Sc3As2P in P-3m1, trigonal | r2SCAN | nearest-neighbour bond length d(Sc–P) 2.68 Å | nearest-neighbour bond length d(Sc–As) 2.73 Å
In2Au5Ge2 in C2/m, monoclinic | r2SCAN | nearest-neighbour bond length d(Au–Ge) 2.56 Å | nearest-neighbour bond length d(Au–In) 2.78 Å | distance between nearest gold atoms 2.89 Å